Computed values

Zr₂TiN₃ (space group P3̄m1) by DFT-PBE (remark: doubtful: it includes the strain energy of another functional's geometry) -> formation energy from the elements -1.70 eV atom⁻¹
Be2C (space group Fm-3m), +2.4% biaxial strain in the (110) plane, other dimensions held by DFT-PBEsol (remark: without LO-TO splitting) -> highest optical phonon frequency at Γ 689 1/cm
KSrVO₄ (space group Pnma), biaxially strained by +3% in the (100) plane, cell otherwise fixed by PET-OMAD-S (machine-learned potential) -> E(ε) − E(0) 10.20 meV per atom, average of the two in-plane principal stresses (tension taken as positive) 3.382 GPa
ordered FeGe₀.₂₅Si₀.₇₅ (space group R3) by DFT-r2SCAN (remark: doubtful: it includes the strain energy of another functional's geometry) -> formation energy from the elements -0.11 eV atom⁻¹